DFT results

According to r²SCAN, SrCa2Ag2Sn2 [R-3m] has a spectral reflectance R(λ) at 450 nm of 51 %, a spectral reflectance R(λ) at 550 nm of 54 %, a spectral reflectance R(λ) at 633 nm of 51 % and a spectral reflectance R(λ) at 650 nm of 50 %.

According to r²SCAN, Zr3Ir2AuAl3 [P-62m] has a spectral reflectance R(λ) at 450 nm of 50 %, a spectral reflectance R(λ) at 550 nm of 56 %, a spectral reflectance R(λ) at 633 nm of 57 % and a spectral reflectance R(λ) at 650 nm of 57 %.

According to r²SCAN, La2Rh5Zn2Sn [P4/mbm] has a spectral reflectance R(λ) at 450 nm of 43 %, a spectral reflectance R(λ) at 550 nm of 52 %, a spectral reflectance R(λ) at 633 nm of 51 % and a spectral reflectance R(λ) at 650 nm of 51 %.

According to r²SCAN, La2Pd3AgSb4 [P-4m2] has a spectral reflectance R(λ) at 450 nm of 49 %, a spectral reflectance R(λ) at 550 nm of 50 %, a spectral reflectance R(λ) at 633 nm of 50 % and a spectral reflectance R(λ) at 650 nm of 49 %.

At the r²SCAN level, CaPd3Al2 [P6/mmm] shows a spectral reflectance R(λ) at 450 nm of 55 %, a spectral reflectance R(λ) at 550 nm of 71 %, a spectral reflectance R(λ) at 633 nm of 74 % and a spectral reflectance R(λ) at 650 nm of 74 %.

At the r²SCAN level, TiAlGe [P4/nmm] shows a spectral reflectance R(λ) at 450 nm of 52 %, a spectral reflectance R(λ) at 550 nm of 50 %, a spectral reflectance R(λ) at 633 nm of 51 % and a spectral reflectance R(λ) at 650 nm of 51 %.

According to r²SCAN+rVV10, In4Se [I4/m] has a spectral reflectance R(λ) at 450 nm of 72 %, a spectral reflectance R(λ) at 550 nm of 71 %, a spectral reflectance R(λ) at 633 nm of 68 % and a spectral reflectance R(λ) at 650 nm of 68 %.

At the r²SCAN level, V6CrSn [Pm-3] shows a spectral reflectance R(λ) at 450 nm of 56 %, a spectral reflectance R(λ) at 550 nm of 62 %, a spectral reflectance R(λ) at 633 nm of 63 % and a spectral reflectance R(λ) at 650 nm of 63 %.

At the r²SCAN level, CaSc3 [P-6m2] shows a spectral reflectance R(λ) at 450 nm of 61 %, a spectral reflectance R(λ) at 550 nm of 60 %, a spectral reflectance R(λ) at 633 nm of 56 % and a spectral reflectance R(λ) at 650 nm of 55 %.

At the r²SCAN level, CaRh6Bi4 [P-6m2] shows a spectral reflectance R(λ) at 450 nm of 49 %, a spectral reflectance R(λ) at 550 nm of 54 %, a spectral reflectance R(λ) at 633 nm of 53 % and a spectral reflectance R(λ) at 650 nm of 53 %.

According to r²SCAN, Ni4CuSi [C2/m] has a spectral reflectance R(λ) at 450 nm of 51 %, a spectral reflectance R(λ) at 550 nm of 56 %, a spectral reflectance R(λ) at 633 nm of 63 % and a spectral reflectance R(λ) at 650 nm of 64 %.

According to r²SCAN, MgNbNi2 [Fm-3m] has a spectral reflectance R(λ) at 450 nm of 54 %, a spectral reflectance R(λ) at 550 nm of 53 %, a spectral reflectance R(λ) at 633 nm of 53 % and a spectral reflectance R(λ) at 650 nm of 52 %.

According to r²SCAN, EuBe13 [Fm-3c] has a spectral reflectance R(λ) at 450 nm of 44 %, a spectral reflectance R(λ) at 550 nm of 52 %, a spectral reflectance R(λ) at 633 nm of 52 % and a spectral reflectance R(λ) at 650 nm of 53 %.

At the r²SCAN level, SrZn2In3 [C2/m] shows a spectral reflectance R(λ) at 450 nm of 66 %, a spectral reflectance R(λ) at 550 nm of 68 %, a spectral reflectance R(λ) at 633 nm of 67 % and a spectral reflectance R(λ) at 650 nm of 67 %.

At the r²SCAN level, Sr2Ni2In [Cmmm] shows a spectral reflectance R(λ) at 450 nm of 55 %, a spectral reflectance R(λ) at 550 nm of 55 %, a spectral reflectance R(λ) at 633 nm of 55 % and a spectral reflectance R(λ) at 650 nm of 55 %.

At the r²SCAN level, ScNiC [P42/mmc] shows a spectral reflectance R(λ) at 450 nm of 46 %, a spectral reflectance R(λ) at 550 nm of 45 %, a spectral reflectance R(λ) at 633 nm of 49 % and a spectral reflectance R(λ) at 650 nm of 50 %.

According to r²SCAN, C14 Laves phase NbFe2 [P63/mmc] has a spectral reflectance R(λ) at 450 nm of 57 %, a spectral reflectance R(λ) at 550 nm of 61 %, a spectral reflectance R(λ) at 633 nm of 61 % and a spectral reflectance R(λ) at 650 nm of 61 %.

At the r²SCAN level, ZrTiSe [P4/nmm] shows a spectral reflectance R(λ) at 450 nm of 44 %, a spectral reflectance R(λ) at 550 nm of 49 %, a spectral reflectance R(λ) at 633 nm of 48 % and a spectral reflectance R(λ) at 650 nm of 48 %.

At the r²SCAN level, Ce3Tl [Pm-3m] shows a spectral reflectance R(λ) at 450 nm of 55 %, a spectral reflectance R(λ) at 550 nm of 61 %, a spectral reflectance R(λ) at 633 nm of 64 % and a spectral reflectance R(λ) at 650 nm of 64 %.

According to r²SCAN, Ga6Sn [P4/nbm] has a spectral reflectance R(λ) at 450 nm of 88 %, a spectral reflectance R(λ) at 550 nm of 88 %, a spectral reflectance R(λ) at 633 nm of 87 % and a spectral reflectance R(λ) at 650 nm of 87 %.

According to r²SCAN, Ti2NbIn [P4/mmm] has a spectral reflectance R(λ) at 450 nm of 50 %, a spectral reflectance R(λ) at 550 nm of 54 %, a spectral reflectance R(λ) at 633 nm of 54 % and a spectral reflectance R(λ) at 650 nm of 54 %.

At the r²SCAN level, SrCuAu2 [R-3m] shows a spectral reflectance R(λ) at 450 nm of 48 %, a spectral reflectance R(λ) at 550 nm of 53 %, a spectral reflectance R(λ) at 633 nm of 65 % and a spectral reflectance R(λ) at 650 nm of 67 %.

At the r²SCAN level, TiFeRh2 [P4/mmm] shows a spectral reflectance R(λ) at 450 nm of 62 %, a spectral reflectance R(λ) at 550 nm of 57 %, a spectral reflectance R(λ) at 633 nm of 58 % and a spectral reflectance R(λ) at 650 nm of 58 %.

At the r²SCAN level, Pd2AuSb [P4/mmm] shows a spectral reflectance R(λ) at 450 nm of 57 %, a spectral reflectance R(λ) at 550 nm of 59 %, a spectral reflectance R(λ) at 633 nm of 61 % and a spectral reflectance R(λ) at 650 nm of 62 %.